Sb2Br5Cl (space group P1), window: 150 450 | HSE06+D3 | wavenumber of the most intense Raman band in the 150–450 cm⁻¹ region at the HSE06 level 185 cm⁻¹ | HSE06 Raman efficiency of the most intense line between 150 and 450 cm⁻¹ 6166.2 10⁻⁹ per cm and steradian | sum of HSE06 scattering efficiencies of all Raman peaks from 150 to 450 cm⁻¹ excluding longitudinal optical phonons 10928.4 10⁻⁹ per cm and steradian | HSE06 peak area of the strongest Raman mode in the 150–450 cm⁻¹ region, normalized to the area of the entire spectrum 40 % | highest Γ-point phonon frequency without LO–TO splitting (HSE06) 359 cm⁻¹
K2ZnSnSe4 (space group I-42m), window: 150 450 | HSE | wavenumber of the most intense Raman band in the 150–450 cm⁻¹ region at the HSE06 level 199 cm⁻¹ | HSE06 Raman efficiency of the most intense line between 150 and 450 cm⁻¹ 2298.6 10⁻⁹ per cm and steradian | sum of HSE06 scattering efficiencies of all Raman peaks from 150 to 450 cm⁻¹ excluding longitudinal optical phonons 3449.0 10⁻⁹ per cm and steradian | HSE06 peak area of the strongest Raman mode in the 150–450 cm⁻¹ region, normalized to the area of the entire spectrum 51 % | highest Γ-point phonon frequency without LO–TO splitting (HSE06) 256 cm⁻¹
orpiment (As2S3) (space group P21/c), window: 150 450 | HSE06+D3 | wavenumber of the most intense Raman band in the 150–450 cm⁻¹ region at the HSE06 level 372 cm⁻¹ | HSE06 Raman efficiency of the most intense line between 150 and 450 cm⁻¹ 4143.5 10⁻⁹ per cm and steradian | sum of HSE06 scattering efficiencies of all Raman peaks from 150 to 450 cm⁻¹ excluding longitudinal optical phonons 11637.3 10⁻⁹ per cm and steradian | HSE06 peak area of the strongest Raman mode in the 150–450 cm⁻¹ region, normalized to the area of the entire spectrum 33 % | highest Γ-point phonon frequency without LO–TO splitting (HSE06) 415 cm⁻¹